DFT results

orthorhombic LaCuAs (space group Cmcm, orthorhombic) by BEEF-vdW => density of states within about 0.4 eV of the Fermi level 0.648 states/eV per atom
MnPd4Pt (space group C2/m) by GGA-PBEsol (remark: not the ground state) => density of states within about 0.4 eV of the Fermi level 1.117 states/eV per atom, spin polarisation near the Fermi level 22.01 %, shear modulus (Hill average) 65.33 GPa, Young's modulus (Hill average) 176.7 GPa, highest zone-centre vibration of the computed cell 230.7 cm⁻¹, largest spin moment on one atom 3.939 μB
rhombohedral In4Bi3 (space group R-3, rhombohedral), neutral carbon interstitial, 28 atoms per supercell by r²SCAN+SOC => density of states within about 0.4 eV of the Fermi level 0.437 states/eV per atom
trigonal Ba3Sc2BiO9 (space group P-3m1, trigonal), strontium substituting for barium (site 2 of 2), 1 of 6 replaced by GGA-PBEsol => density of states within about 0.4 eV of the Fermi level 0.629 states/eV per atom
Ni5GeS2 (space group I4/mmm), O substituting for S, 1 in 8 by r²SCAN+rVV10 (remark: doubtful: the cells may be in different spin or electronic states, so their differences needn't come from the stated change) => density of states within about 0.4 eV of the Fermi level 0.502 states/eV per atom, net spin moment of the cell 5.717 μB
orthorhombic Nb2NiSi2 (space group Immm, orthorhombic) by GGA-PBEsol => density of states within about 0.4 eV of the Fermi level 0.350 states/eV per atom
monoclinic MoB (space group C2/c, monoclinic), cobalt substituting for molybdenum, 1 of 14 replaced by r2SCAN meta-GGA => density of states within about 0.4 eV of the Fermi level 0.437 states/eV per atom
hexagonal Ta3V2N5 (space group P-6m2, hexagonal), neutral missing nitrogen atom (site 3 of 3), 40 atoms per supercell by GGA-PBEsol => density of states within about 0.4 eV of the Fermi level 0.204 states/eV per atom
Sc4Ni3In (space group C2/m) by HSE06 hybrid DFT => density of states within about 0.4 eV of the Fermi level 0.475 states/eV per atom
hexagonal Ta4B7P (space group P6/mmm, hexagonal), well-separated dopants by HISS => density of states within about 0.4 eV of the Fermi level 0.270 states/eV per atom
Mg12RhIn3 (space group P4/mmm), Tl substituting for In (site 2 of 2), 1 in 6 by r2SCAN meta-GGA => density of states within about 0.4 eV of the Fermi level 0.407 states/eV per atom
FeSi-type PdAl, ruthenium substituting for palladium, 1 of 16 replaced by HSE06 hybrid DFT => density of states within about 0.4 eV of the Fermi level 0.297 states/eV per atom
rhombohedral MgCo2BiO6 (space group R3, rhombohedral), neutral missing bismuth atom, 40 atoms per supercell by r2SCAN meta-GGA => density of states within about 0.4 eV of the Fermi level 0.260 states/eV per atom, spin polarisation near the Fermi level -38.69 %, net spin moment of the cell 1.49 μB, largest spin moment on one atom 0.212 μB
tetragonal Mn4CuAl5 (space group P4/mmm, tetragonal), neutral aluminum-on-manganese antisite defect (site 2 of 2), 40 atoms per supercell by N12 => density of states within about 0.4 eV of the Fermi level 0.570 states/eV per atom, spin polarisation near the Fermi level -27.30 %, net spin moment of the cell 32.7 μB, largest spin moment on one atom 2.325 μB
trigonal RhCu2 (space group P-3m1, trigonal), iron substituting for rhodium, 1 of 9 replaced by r²SCAN+rVV10 => density of states within about 0.4 eV of the Fermi level 0.662 states/eV per atom, largest spin moment on one atom 3.139 μB
tetragonal MnIr7 (space group I4/mmm, tetragonal), neutral missing manganese atom, 32 atoms per supercell by GGA-PBEsol => density of states within about 0.4 eV of the Fermi level 0.993 states/eV per atom, spin polarisation near the Fermi level 7.38 %, net spin moment of the cell 2.08 μB, largest spin moment on one atom 2.602 μB
rhombohedral Ba2Mg17 (space group R-3m, rhombohedral), strontium substituting for barium, 1 of 4 replaced by DFT-LDA => density of states within about 0.4 eV of the Fermi level 0.521 states/eV per atom
tetragonal Y2Ni4SnGe3 (space group P-4m2, tetragonal), neutral interstitial germanium, 30 atoms per supercell by vdW-DF-C09 => density of states within about 0.4 eV of the Fermi level 0.541 states/eV per atom
Ti6Ni7Al16 (space group Fm-3m), Fe substituting for Ni (site 1 of 2), 1 in 7 by HSE06 hybrid DFT => density of states within about 0.4 eV of the Fermi level 0.298 states/eV per atom
trigonal ordered Sn1.5Si5.5C (space group P3m1, trigonal) by GGA-PBEsol => density of states within about 0.4 eV of the Fermi level 0.148 states/eV per atom, shear modulus (Hill average) 44.19 GPa, Young's modulus (Hill average) 113.6 GPa, elastic constant C11 138.2 GPa, elastic constant C12 62.63 GPa, elastic constant C13 48.02 GPa
Ti2CrIr (space group Fm-3m) by WC => density of states within about 0.4 eV of the Fermi level 0.899 states/eV per atom, spin polarisation near the Fermi level -40.13 %, largest spin moment on one atom 0.842 μB
Sc2MoGa5 (space group I4mm) by HSE06 hybrid DFT => density of states within about 0.4 eV of the Fermi level 0.333 states/eV per atom
Nb2PtPd9 (space group P4/mmm), Au substituting for Pd (site 3 of 4), 1 in 18 by MS2 => density of states within about 0.4 eV of the Fermi level 0.580 states/eV per atom
tetragonal Zr5Cu2Ga (space group I4/mmm, tetragonal) by vdW-DF2 => density of states within about 0.4 eV of the Fermi level 0.850 states/eV per atom